ZrCuSiAs (P4/nmm), (001) surface / RPBE / adsorption energy of H by RPBE: -0.40 eV / adsorption energy of CH3 by RPBE: 0.47 eV / adsorption energy of H less that of CH3 by RPBE: -0.86 eV
rhombohedral BaGdO2 (No. 166), Si(i) / r2SCAN (remark: with one O atom pushed out of its site) / binding energy of one added Si atom: -2.87 eV / volume that one added Si atom takes up: 34.9 Å³
CrB-type SrGe / r2SCAN / bulk modulus: 42 GPa
monoclinic Pd5Se4 (No. 14), (001) surface plane / RPBE / work function: 5.06 eV
orthorhombic Sr3AlSb3 (No. 64) / r2SCAN+rVV10 / theoretical least direct gap: 0.80 eV [experiment: band gap 0.7 eV]
cubic Ni2ZnSb (No. 225), (331) surface plane, treated as non-magnetic / r2SCAN / work function: 4.70 eV
orthorhombic NaSrFeF6 (No. 19), (012) surface plane / r2SCAN+U / surface energy: 0.52 J/m2
monoclinic Y4In2O9 (No. 14) / r2SCAN / bulk modulus: 87 GPa